Calculated properties

formula & space group & method & cell volume per atom [Å^3/atom] \\
\hline
InAl₂AsSb₂ & I-4m2, no. 119 & DFT-LDA & 28.0 \\
Bi₃SbSe₃Te₃ & Pm, no. 6 & PBE+D3(BJ) & 30.5 \\
GaAl3N4 & P3m1 & GGA-PBEsol & 10.7 \\
SnGeSi4O12 & C2 & GGA-PBE & 14.2 \\